First-principles data

Formula; System; Functional; Remark; Result
antipolar Pbca phase of ZrO₂; on a (001) polar-phase template at -1% epitaxial strain, each phase in its own minimum-energy orientation; r2SCAN+rVV10; -; "cell volume divided by the number of cation sites 33.38 Å3; average biaxial film stress σf (compressive negative) -3.1 GPa"
Zn and Ti co-doped wurtzite AlN (8.33% and 8.33% of cation sites, respectively); (0001) film, in-plane biaxial strain +3%, a single quasi-random Al₄₀Zn₄Ti₄N₄₈ configuration; r2SCAN+rVV10; -; "cell volume divided by the number of cation sites 22.03 Å3; c/a 1.508; mean wurtzite internal parameter u 0.3941; average biaxial film stress σf (compressive negative) 11.5 GPa"
Ca and Si co-doped wurtzite AlN (8.33% and 8.33% of cation sites, respectively); (0001)-oriented film at +3% biaxial strain, single Al₄₀Ca₄Si₄N₄₈ special quasirandom structure, lowest unconstrained polarization-switching path found for 48 formula units; r2SCAN+rVV10; -; "transition-state cell volume normalized per cation site 22.46 Å3; c/a ratio at the saddle point 1.532; calculated band gap Eg (at the transition state) 3.21 eV"
tetragonal (P42/nmc) HfO2 with Sn on 18.8% of the cation sites; stress-free, one quasi-random Hf26Sn6O64 cell; r2SCAN+rVV10; the tetragonal cell is distorted, and is tetragonal only on average; cell volume divided by the number of cation sites 33.58 Å3
polar Pca2₁ phase of ZrO₂ with 6.25 cat.% Ge; (111) film, +1% biaxial strain, Zr₃₀Ge₂O₆₄ SQS cell, homogeneous polarization switching via the tetragonal phase; r2SCAN+rVV10; -; "transition-state cell volume normalized per cation site 34.27 Å3; calculated band gap Eg (at the transition state) 4.40 eV"
polar Pca2₁ phase of Hf₀.₅Zr₀.₅O₂ with 6.25 cat.% Ge; (001) film, 0% biaxial strain, Hf₁₅Zr₁₅Ge₂O₆₄ SQS cell, homogeneous polarization switching via the tetragonal phase; r2SCAN+rVV10; the tetragonal structure is distorted; "transition-state cell volume normalized per cation site 33.52 Å3; calculated band gap Eg (at the transition state) 4.60 eV"
layered hexagonal polymorph of GaN (kept unbuckled) containing 2.08% zinc in its cation sublattice and 2.08% oxygen in its anion sublattice; fully relaxed, single Ga₄₇ZnN₄₇O SQS; r2SCAN+rVV10; -; "cell volume divided by the number of cation sites 22.23 Å3; c/a 1.426"
polar orthorhombic (Pca21) HfO2 with Y on 6.25% of the cation sites and Ta on 6.25% of the cation sites; stress-free, one quasi-random Hf28Y2Ta2O64 cell, lowest unconstrained path found for polarization reversal in 32 formula units; r2SCAN+rVV10; -; "transition-state cell volume normalized per cation site 33.06 Å3; calculated band gap Eg (at the transition state) 4.16 eV"
sphalerite-type Al₀.₇₅Sc₀.₂₅N with Ga occupying 16.7% of the cation sublattice; fully relaxed, single Al₂₈Sc₁₂Ga₈N₄₈ SQS; r2SCAN+rVV10; -; cell volume divided by the number of cation sites 22.94 Å3
ferroelectric HfO₂ (space group Pca2_1) with yttrium on 12.5% of the cation sites filling contiguous a-normal cation layers in succession and compensated by vacancies on 3.12% of the oxygen sites; mechanically free, Hf₂₈Y₄O₆₂ cell, lowest of the unconstrained pathways found for reversing the polarization of 32 formula units; r2SCAN+rVV10; -; "transition-state cell volume normalized per cation site 34.01 Å3; calculated band gap Eg (at the transition state) 4.53 eV"
tetragonal (P42/nmc) ZrO2 with Al on 12.5% of the cation sites and compensating vacancies on 3.12% of the O sites, with the dopants filling adjacent cation planes in turn, normal to the polar phase's a axis; stress-free, Zr28Al4O62 cell; r2SCAN+rVV10; -; cell volume divided by the number of cation sites 33.09 Å3
Gd-doped polar orthorhombic Hf₀.₅Zr₀.₅O₂ (Pca2₁) with Gd on 6.25% of cation sites and charge-compensating vacancies on 1.56% of O sites; (001)-oriented film at -2% biaxial strain, single Hf₁₅Zr₁₅Gd₂O₆₃ special quasirandom structure, lowest unconstrained polarization-switching path found for 32 formula units; r2SCAN+rVV10; 4f levels left out; "transition-state cell volume normalized per cation site 33.18 Å3; calculated band gap Eg (at the transition state) 4.02 eV"
Sc-doped layered hexagonal AlN (41.7% of cation sites, layers held flat); on a wurtzite-phase (0001) template at +2% epitaxial strain, single quasirandom Al₂₈Sc₂₀N₄₈ supercell; r2SCAN+rVV10; -; "cell volume divided by the number of cation sites 21.72 Å3; c/a 1.306; average biaxial film stress σf (compressive negative) -11.8 GPa"
tetragonal HfO₂:Ga,Nb (P42/nmc, 12.5% Ga and 12.5% Nb relative to all cations); fully relaxed, single Hf₂₄Ga₄Nb₄O₆₄ SQS; r2SCAN+rVV10; the tetragonal cell is distorted, and is tetragonal only on average; cell volume divided by the number of cation sites 33.03 Å3
polar Pca2₁ phase of Hf₀.₅Zr₀.₅O₂ with 6.25 cat.% Sn; stress-free, one Hf₁₅Zr₁₅Sn₂O₆₄ SQS, most favourable unconstrained ferroelectric reversal path identified in a cell of 32 f.u.; r2SCAN+rVV10; -; "transition-state cell volume normalized per cation site 33.20 Å3; calculated band gap Eg (at the transition state) 4.39 eV"
HfO₂ with the monoclinic P21/c structure and 6.25% cationic substitution by Ce; Hf₃₀Ce₂O₆₄ SQS supercell, one configuration, matched to the polar phase's (111) plane at +1% biaxial strain, own lowest-energy orientation; r2SCAN+rVV10; the monoclinic phase is strongly distorted; "cell volume divided by the number of cation sites 35.73 Å3; average biaxial film stress σf (compressive negative) 4.4 GPa"
vacancy-compensated Hf-doped rocksalt Al₀.₆₇Sc₀.₃₃N (Hf on 6.25% and vacancies on 2.08% of all cation sites); fully relaxed, single Al₂₈Sc₁₆Hf₃N₄₈ SQS; r2SCAN+rVV10; -; cell volume divided by the number of cation sites 19.26 Å3
wurtzite GaN doped with 4.17% B on the cation sites; (0001) film, in-plane biaxial strain -1%, a single quasi-random Ga₄₆B₂N₄₈ configuration; r2SCAN+rVV10; -; "cell volume divided by the number of cation sites 21.73 Å3; c/a 1.654; mean wurtzite internal parameter u 0.3741; average biaxial film stress σf (compressive negative) -4.9 GPa"
wurtzite ZnO doped with 33.3% Mg on the cation sites; (0001) film, in-plane biaxial strain +3%, a single quasi-random Zn₃₂Mg₁₆O₄₈ configuration; r2SCAN+rVV10; -; "cell volume divided by the number of cation sites 23.86 Å3; c/a 1.484; mean wurtzite internal parameter u 0.4033; average biaxial film stress σf (compressive negative) 5.2 GPa"
vacancy-compensated Be-substituted B1-GaN (dopant cation fraction 6.25%, 2.08% of N sites empty); fully relaxed, single Ga₄₅Be₃N₄₇ SQS; r2SCAN+rVV10; -; cell volume divided by the number of cation sites 18.71 Å3
12.5 cat.% Gd + 6.25 cat.% Ti co-doped tetragonal ZrO₂ (P42/nmc) with compensating O vacancies on 3.12% of O sites; fully relaxed, single Zr₂₆Gd₄Ti₂O₆₂ SQS; r2SCAN+rVV10; -; cell volume divided by the number of cation sites 33.86 Å3
orthorhombic HfO₂ (Pbcn, nonpolar) with cation substitution levels of 6.25% Y and 6.25% Sc and a compensating O-site vacancy fraction of 3.12%; fully relaxed, single Hf₂₈Y₂Sc₂O₆₂ SQS; r2SCAN+rVV10; -; cell volume divided by the number of cation sites 36.32 Å3
Ca-Ti co-doped h-BN-like GaN (16.7% Ca, 16.7% Ti of cation sites), constrained to be planar; fully relaxed, single Ga₃₂Ca₈Ti₈N₄₈ SQS; r2SCAN+rVV10; -; "cell volume divided by the number of cation sites 23.72 Å3; c/a 1.335"
polar orthorhombic (Pca21) ZrO2 with Ti on 6.25% of the cation sites; (111) film at -3% biaxial strain, one quasi-random Zr30Ti2O64 cell, uniform polarization reversal with the polar and spacer layers swapping roles; r2SCAN+rVV10; -; "transition-state cell volume normalized per cation site 33.06 Å3; calculated band gap Eg (at the transition state) 3.36 eV"